Calculated properties

Ga vacancy near the interface between SiO2 and GaN(1-100), 6.2 Å into the GaN from interface 2, at a site bonded to 4 N / HSE06 (remark: one site in one model; the defect moves or rebonds away from this site; this method missed its lab check) / thermodynamic charge transition level ε(+3/+2) referenced to the GaN valence band maximum 0.61 eV / trap level (+3/+2) below EC of GaN 2.60 eV / defect level (+3/+2) above EV of a-SiO2 1.88 eV / (+3/+2) charge transition level below the CBM of amorphous SiO2 5.59 eV / thermodynamic charge transition level ε(+2/0) referenced to the GaN valence band maximum 0.92 eV / trap level (+2/0) below EC of GaN 2.29 eV
V_O–N pair near the Al2O3/GaN(0001) heterointerface, 1.1 Å into the amorphous Al2O3 from interface 2, the N face, (000-1), of GaN against Al2O3 / r2SCAN (remark: one site in one model; the same calculation in HSE06 missed its lab check) / thermodynamic charge transition level ε(0/-1) referenced to the GaN valence band maximum 1.41 eV
an N vacancy near the interface of Al2SiO5 on GaN(0001), 0.8 Å into the GaN from interface 2, the N face, (000-1), of GaN against Al2SiO5, at a site bonded to 3 Ga + 1 Si / TASK (remark: one site in one model; one charge is only metastable; not converged with the cell's size; the same calculation in HSE06 missed its lab check) / thermodynamic charge transition level ε(-2/-3) referenced to the GaN valence band maximum 4.11 eV
two-Si-coordinated N dangling bond with extra F near the interface of Si3N4 and the polar faces of GaN, 2.7 Å into the amorphous Si3N4 from interface 1, the Ga face, (0001), of GaN against Si3N4 / HSE06 (remark: one site in one model; a lower structure may be missing; the passivant doesn't stay bonded at the defect; the defect moves or rebonds away from this site; this method missed its lab check) / thermodynamic charge transition level ε(0/-1) referenced to the GaN valence band maximum 1.10 eV / thermodynamic charge transition level ε(-1/-2) referenced to the GaN valence band maximum 1.91 eV
Ga vacancy near the interface between HfO2 and GaN(0001), 6.1 Å into the GaN from interface 1, the Ga face, (0001), of GaN against HfO2, at a site bonded to 4 N / r2SCAN (remark: one site in one model; a metastable level in HSE06; a broken-symmetry spin state; the same calculation in HSE06 missed its lab check) / thermodynamic charge transition level ε(+1/0) referenced to the GaN valence band maximum 0.09 eV
interstitial H near the interface of pseudomorphic Al0.5Ga0.5N on GaN(0001), 2.7 Å into the GaN from interface 1, the Ga face, (0001), of GaN against Al0.5Ga0.5N, bonded to 1 N at charge +1, bonded to 3 Ga at charge -1 / TASK (remark: one site in one model; a metastable level in HSE06; its depth differs with its charge; the same calculation in HSE06 missed its lab check) / thermodynamic charge transition level ε(0/-1) referenced to the GaN valence band maximum 1.47 eV
N vacancy with added 2 H near the interface of pseudomorphic Al0.25Ga0.75N on GaN(0001), 1.6 Å into the GaN from interface 1, the Ga face, (0001), of GaN against Al0.25Ga0.75N / TASK (remark: one site in one model; the same calculation in HSE06 missed its lab check) / thermodynamic charge transition level ε(+1/-1) referenced to the GaN valence band maximum 2.91 eV